formula & space group & theory & remark & mixing enthalpy with respect to Amm2 BAl3N3P and Amm2 BIn3N3P [meV/atom] \\
\hline
BAl2InN3P & Amm2, orthorhombic & PBEsol+D3(BJ) & doubtful: it includes the strain energy of another functional's geometry & -14.85 \\